## Mg15Sb (#187), Ag incorporated on the Mg sublattice (Ag(Mg)) (site 2 of 5), 1 in 45
mBEEF results
DOS near E_F (about ±0.4 eV): 0.360 states/eV per atom

## MgTiF6 (#225), Cu incorporated on the Mg sublattice (Cu(Mg)), 1 in 8
DFT-r2SCAN results
lattice constant a: 7.692 angstrom
average nearest-neighbor distance at the 6-coordinate dopant site: 1.987 angstrom
atomic volume change ΔΩ/Ω_0: 0.188 %